HSE06-D3(BJ)//r²SCAN+rVV10 predicts that the reaction O-WF5* + Si2H6 → O-WHF4* + SiH2(SiH3)F (ligand swap with a co-reactant; following O-H* + WF6 → O-WF5* + HF; the grafted W is bonded to one O of the surface) on hydroxylated α-cristobalite SiO$_{2}$(101) with 4.9 single silanols per nm² (A = 1.63 nm² per surface cell) (remark: not checked against measurements) has an activation energy from the adsorbed state of 1.09 eV, an energy of the transition state above the separated reactants of 0.65 eV, a reverse activation barrier measured from the adsorbed final state of 0.71 eV and an E$_{a}$,overall incl. desorption (largest energy increase from any state to a later one) of 1.09 eV.
rev-vdW-DF2//r²SCAN+rVV10 gives the reaction N-H* + SiMe3(NHSiMe3) → N-SiMe3* + SiMe3(NH2) (SiMe3(NHSiMe3) = hexamethyldisilazane) on amorphous Si3N4 with 4.3 NH2 and 4.3 NH per nm² (1.16 nm² cell) (remark: r2SCAN+rVV10 missed its lab check on barriers; its edge-sharing tetrahedra may be unusually reactive; one patch of a glass that a learned potential made; the slab has a lower form) an activation barrier from the adsorbed state of 1.66 eV and a saddle-point energy relative to the isolated reactants of 0.92 eV.
rev-vdW-DF2//r²SCAN+rVV10 predicts that the etch step F2(g) → F (on a further Si and a further Si) + F (on a further Si), with the surface's Si-Si parted (the first reaction of F2 near the Si-Si back bond of (*Si)SiF3; once the site has reacted with 2 F2; Ge in place of one of the site's Si neighbours) on Si(100) 2×1 with both atoms of every dimer bearing one F (surface area of 1.18 nm² per cell) (remark: r2SCAN+rVV10 missed its lab check on barriers; another bond may react more easily; the saddle may be that of another motion) has an activation energy from the adsorbed state of 0.06 eV, a ΔE$_{TS}$ (relative to the separated reactants) of -0.04 eV and a largest cumulative energy rise between any state and a later one on the reaction pathway of 0.06 eV.
RPBE//r²SCAN+rVV10 predicts that the etch step (*Ge)GeBr3 → *GeBr + GeBr2(g) (GeBr2 leaving; once the site has reacted with 2 Br2) on Ge(100)-2×1 with the dangling bond of every dimer atom saturated by one Br (simulation cell of 1.28 nm²) (remark: r2SCAN+rVV10 missed its lab check on barriers; includes the strain of a crowded layer) has a reaction barrier of 0.17 eV.
HSE06-D3(BJ)//r²SCAN+rVV10 predicts that the reaction Ge2H6(g) → GeH3* + GeH3* (dissociative adsorption) at the two atoms of one dimer (bare Si and bare Si) on H-passivated Si(001)-2×1, except at the reaction site, with a single C atom in the closest non-bonded top-layer site of the same type (A = 2.36 nm² per surface cell) (remark: r2SCAN+rVV10 missed its lab check on barriers; a lower path may exist) has an activation energy from the adsorbed state of 0.57 eV, an energy of the transition state above the separated reactants of -0.06 eV and a max(E$_{j}$ − E$_{i}$) over all states i and later states j of the reaction path of 0.57 eV.
r²SCAN+rVV10 predicts that the reaction O-H* + SiMe2(nBu)(NMe2) → O-SiMe2(nBu)* + HNMe2 (SiMe2(nBu)(NMe2) = butyl(dimethylamino)dimethylsilane) on amorphous HfO2 with 6.7 OH per nm² (1.19 nm² cell) (remark: this method missed its lab check on barriers; crowded by its periodic images; one patch of a glass that a learned potential made) has an activation barrier from the adsorbed state of 1.09 eV.
r²SCAN+rVV10 predicts that the reaction OctSH → C8H17S* + H* (OctSH = 1-octanethiol) on bare W(110) (1.48 nm² cell) (remark: this method missed its lab check on barriers; crowded by its periodic images) has an activation barrier from the adsorbed state of 0.36 eV and a saddle-point energy relative to the isolated reactants of -2.25 eV.
rev-vdW-DF2//r²SCAN+rVV10 predicts that the ligand transfer F* + BCl3 → Cl* + BFCl2, which hands Cl to the added Al atom (originally bonded to 5 F) on α-AlF3(01-12) with one added AlF3 unit (1.92 nm² cell) (remark: r2SCAN+rVV10 missed its lab check on barriers; a higher saddle may lie on the way; much of the barrier may be the way back from a partly reacted state; the barrier may be largely the molecule's release from another site) has an activation energy from the adsorbed state of 1.07 eV, a ΔE$_{TS}$ (relative to the separated reactants) of 0.28 eV, a reverse reaction barrier with the products still adsorbed of 0.84 eV and an E$_{a}$,overall (largest rise from any state to a later one, incl. desorption) of 1.07 eV.